DFT results

According to PBEsol on rescaled r2SCAN geometries, cleavage fracture on a (0001) plane decorated with Os_Ru substitutional defects in Ru in P6_3/mmc (Γ_Os = 3.95 nm⁻² (1 per 4 primitive 2D cells), cell charge q = 0, cleaved between atomic planes spaced by 2.13 Å) (remark: not checked against measurements) has a W_sep(with Os) − W_sep(pure) per Os atom for rigid cleavage of 0.09 eV, a peak cohesive stress in unrelaxed cleavage, approximated by the stress at r2SCAN's peak-stress opening of 42.9 GPa and an estimated change in peak cohesive stress (σ_max − σ_max,pure)/σ_max,pure at the r2SCAN peak-traction opening of 1.8 %.